DFT results

An O atom (bonded to 3 Ga; 3.33 Å from the defect) at an O vacancy (charge +2; the missing O was bonded to 3 Ga; nearest metals Ga at 2.0 Å, Ga at 2.1 Å, Ga at 2.7 Å, Ga at 2.9 Å and Ga at 3.3 Å) in amorphous Ga-Zn-O with Ga:Zn = 5:1 was studied in r²SCAN (remark: such values missed their lab check; a learned potential made the glass; includes a lasting rearrangement of the glass), where its quadrupole coupling C_Q of ¹⁷O equals 4.48 MHz and its field-gradient asymmetry η equals 0.17.
A substitutional vanadium impurity at the silicon site in 4H-silicon carbide (4H polytype, charge 0, spin 1/2, on the quasi-cubic site of Si, about Cs symmetry, nucleus: V with 4 C at 1.95 to 1.99 Å, part of the defect and with the most spin) was studied in r2SCAN on HSE06 geometries (remark: transition-metal guests' couplings missed their lab check; the orbital term is left out, and may be large), where its isotropic ⁵¹V hyperfine coupling a equals -13.7 MHz and its axial ⁵¹V hyperfine coupling b (A∥ = a + 2b) equals -81.6 MHz.
Within HSE06 at r2SCAN's lattice, a substitutional carbon impurity at the oxygen site in o-hafnia [No. 29] (charge +1, at a 4-fold site of O, C1 symmetry, local vibrational mode: the only one, mainly a stretch of O-C) (remark: its lab check passed, but had no case like this) is found to have a harmonic wavenumber of 988 cm-1.
Within r²SCAN, a Zn atom (bonded to 4 O; 2.72 Å from the defect) at interstitial H (charge +1; as a hydroxyl; nearest metals Zn at 2.4 Å, Zn at 2.5 Å, Ga at 2.6 Å, Zn at 2.7 Å and Ga at 3.0 Å) in amorphous Ga-Zn oxide (Ga:Zn = 2:1) (remark: such values missed their lab check; a learned potential made the glass; includes a lasting rearrangement of the glass) is found to have a quadrupole coupling C_Q of ⁶⁷Zn of -26.0 MHz and a field-gradient asymmetry η of 0.29.